Calculated properties

triclinic Li2CuPdCl6 (lithium copper palladium chloride) in P1 was studied in r2SCAN shifted to the HSE06 gap, where its theoretical excess of the optical onset over the energy gap equals 0.05 eV, its direct absorption onset at α = 10 μm⁻¹ equals 2.21 eV, its 589 nm absorption coefficient due to k-conserving transitions equals 1.2 per μm and its η_max of an ideal 0.5 μm thick solar cell (direct transitions only) equals 20.4 %. trigonal SrHgPaBr6 (strontium mercury protactinium bromide) in P-31c was studied in r2SCAN+rVV10 shifted to the HSE06 gap, where its theoretical excess of the optical onset over the energy gap equals 0.77 eV, its direct absorption onset at α = 10 μm⁻¹ equals 3.95 eV, its 589 nm absorption coefficient due to k-conserving transitions equals 0.00 per μm and its η_max of an ideal 0.5 μm thick solar cell (direct transitions only) equals 2.0 %. monoclinic Sr2MnMoO6 (strontium manganese molybdenum oxide) in C2/c was studied in r2SCAN+U shifted to the HSE06 gap, where its theoretical excess of the optical onset over the energy gap equals 0.40 eV, its direct absorption onset at α = 10 μm⁻¹ equals 2.10 eV, its 589 nm absorption coefficient due to k-conserving transitions equals 10 per μm and its η_max of an ideal 0.5 μm thick solar cell (direct transitions only) equals 17.2 %. Within r2SCAN+rVV10 shifted to the HSE06 gap, monoclinic Sb2SeS2 in C2/m is found to have a theoretical excess of the optical onset over the energy gap of 0.08 eV, a direct absorption onset at α = 10 μm⁻¹ of 2.08 eV, a 589 nm absorption coefficient due to k-conserving transitions of 10 per μm and a η_max of an ideal 0.5 μm thick solar cell (direct transitions only) of 29.7 %.